Calculated properties

Task: estimate the optB88-vdW result for ordered Na<sub>0.5</sub>Li<sub>0.5</sub>AuPbTe<sub>2</sub> [P2, monoclinic].
Answer: heat of formation -0.50 eV per atom

Q: What does DFT (LDA) give for Ti4Si3Ge [Cm]?
A: The heat of formation is -0.80 eV per atom.

Q: What does MACE-MPA-0 (machine-learned potential) give for Au2Sb [P63/mmc]?
A: The heat of formation is 0.01 eV per atom.

Q: What does DFT (PBEsol) give for PbGeSiN4 [Imma]?
A: The heat of formation is 0.21 eV per atom.

Task: estimate the PET-OMat-S (machine-learned potential) result for HfZr<sub>2</sub>Ti<sub>6</sub>CN<sub>2</sub> [Cm, monoclinic].
Answer: heat of formation -0.83 eV per atom

Task: estimate the PET-OMAD-S (machine-learned potential) result for NbMo2C2 [R-3m].
Answer: heat of formation -0.31 eV per atom

Q: What does DFT (LDA) give for Sn2PtSe6 [P-3m1] (remark: doubtful: it relaxed to a cell whose proportions differ from the given one's by over 8%)?
A: The heat of formation is -0.36 eV per atom.

Task: estimate the DFT (LDA) result for Cr<sub>3</sub>N<sub>2</sub> [R-3m, rhombohedral].
Answer: heat of formation -0.88 eV per atom

Q: What does DFT (PBEsol) give for Ti<sub>2</sub>Co<sub>3</sub>NiAl<sub>6</sub> [I4mm, tetragonal]?
A: The heat of formation is -0.55 eV per atom.

Q: What does optB88-vdW give for SnPb2SSe2 [P-3m1]?
A: The heat of formation is -0.67 eV per atom.

Task: estimate the DFT (r2SCAN) result for BaSr2Cd [I4/mmm].
Answer: heat of formation -0.18 eV per atom

Q: What does hybrid DFT (HSE06) give for Li2CdSnTeSe3 [Cm]?
A: The heat of formation is -0.85 eV per atom.

Q: What does SevenNet-l3i5 (machine-learned potential) give for Ti<sub>3</sub>Ir<sub>2</sub>NiAl<sub>3</sub> [P-62m, hexagonal]?
A: The heat of formation is -0.84 eV per atom.

Q: What does mBEEF give for BaHgPH [P4/nmm]?
A: The heat of formation is -0.49 eV per atom.

Task: estimate the BEEF-vdW result for Hf3ZrCl8 [R3m].
Answer: heat of formation -1.63 eV per atom

Task: estimate the DFT (PBEsol) result for InAl<sub>4</sub>N<sub>2</sub>As<sub>3</sub> [I-4m2, tetragonal].
Answer: heat of formation -0.42 eV per atom

Q: What does RPA@r2SCAN give for MoAl [Pmma, orthorhombic]?
A: The heat of formation is -0.11 eV per atom.

Q: What does DFT (PBEsol) give for DyMn<sub>2</sub>O<sub>6</sub> [P-31m, trigonal]?
A: The heat of formation is -2.23 eV per atom.

Q: What does AM05 give for ordered AgCl<sub>0.75</sub>Br<sub>0.25</sub> [Pm-3m, cubic]?
A: The heat of formation is -0.31 eV per atom.

Task: estimate the hybrid DFT (HSE06) result for TiNbMoIr [F-43m, cubic].
Answer: heat of formation -0.66 eV per atom

Task: estimate the r2SCAN+D3(BJ) result for YOH [R-3m, rhombohedral].
Answer: heat of formation -2.54 eV per atom

Q: What does DFT (LDA) give for ordered Ga<sub>0.75</sub>Al<sub>0.25</sub>P<sub>0.5</sub>Sb<sub>0.5</sub> [P3m1, trigonal]?
A: The heat of formation is -0.26 eV per atom.

Q: What does DFT (PBEsol) give for ordered PdNiGe<sub>0.5</sub>Si<sub>0.5</sub> [P4mm, tetragonal]?
A: The heat of formation is -0.62 eV per atom.

Q: What does DFT (PBEsol) give for Li2Mg2AlGaO6 [C2]?
A: The heat of formation is -2.50 eV per atom.